| formula | system | method | N-H distance in the transition state (breaking bond) [Å] | magnitude of the transition state's imaginary frequency (rigid slab) [cm-1] | net Bader charge on the adsorbate in the transition state [e] | zero-point correction to the forward barrier [eV] |
|---|---|---|---|---|---|---|
| NH$_3$* → NH$_2$* + H* on Rh(111) already carrying 11.9 × 10¹⁴ F adatoms/cm² | 1.01 nm² cell | rev-vdW-DF2 | 1.54 | 988 | 0.26 | -0.19 |